DFT results

* orthorhombic ordered Rb0.6Li0.4I(010) surface (space group Immm), 6.1 Å film: HSE06 IP 6.13 eV
* monoclinic Na2ZrSe3(010) surface (space group C2/m), 12.0 Å film: mBEEF IP 6.12 eV
* orthorhombic K2LiInAs2(010) surface (space group Cmce), 7.8 Å film: TM IP 1.98 eV
* monoclinic Ca2Ni3O8(110) surface (space group C2/m), 15.0 Å film: LDA IP 5.37 eV
* InSbS2Se (space group P21/m), sheet, 1 layer: r2SCAN+D3(BJ)-ATM IP 6.01 eV
* tetragonal copper cadmium germanium selenide(100) surface, 14.3 Å film: PBEsol IP 5.62 eV
* monoclinic ZnBi2O4(010) surface (space group C2/m), 6.8 Å film: BEEF-vdW IP 5.78 eV
* Be3ZnCd2Se3Te3 (space group P31m), (10-10) surface, 12.2 Å film: PBEsol IP 5.43 eV
* rhombohedral nickel trifluoride(11-20) surface (space group R-3), 9.6 Å film: HSE06 IP 10.17 eV
* monoclinic CuGaSTe(010) surface (space group Cc), 12.0 Å film: BEEF-vdW IP 5.34 eV
* elpasolite K2NaCrF6(110) surface, 8.8 Å film: PBEsol IP 4.45 eV
* SnSi8C (space group Cm), (010) surface, 3.7 Å film: HSE06 IP 5.50 eV
* tetragonal SrTe2(100) surface (space group I4/mcm), 6.9 Å film: N12-SX IP 5.47 eV
* monoclinic Hf2ZrS4Se2 (space group Cm), 2D form, 2 layers: r2SCAN+D3(BJ) (remark: doubtful) IP 6.24 eV
* rhombohedral ordered Ga0.6Al0.4P0.6Sb0.4(11-20) surface (space group R3m), 8.1 Å film: HSE06 IP 5.40 eV
* monoclinic ordered Hg0.2Zn0.8Se0.2Te0.8(010) surface (space group Cm), 8.6 Å film: PBEsol+D3(BJ) IP 5.28 eV
* ScInZnSe3 (space group Cmcm), (110) surface, 7.5 Å film: HSE06 IP 5.77 eV
* PbZrF6 (space group Cmme), (110) surface, 9.3 Å film: r2SCAN IP 8.83 eV
* monoclinic InGa5Te3Se3 (space group Cm), 2D form, 2 layers: MS-PBEl (remark: doubtful) IP 5.13 eV
* rhombohedral ordered PbS0.5Te0.5(11-20) surface (space group R3m), 12.8 Å film: LDA IP 4.90 eV
* triclinic SnAu2F8 (space group P-1), 2D form, 2 layers: r2SCAN+D3(BJ)-ATM IP 9.24 eV
* monoclinic ordered K0.5Na0.5TlO(010) surface (space group Cm), 7.1 Å film: HSE06 IP 4.17 eV
* Tl2ZrBr6 (space group C2/m), (001) surface, 12.2 Å film: r2SCAN IP 6.87 eV
* monoclinic Pb4SnSTe4(010) surface (space group Cm), 6.9 Å film: HSE06 IP 4.50 eV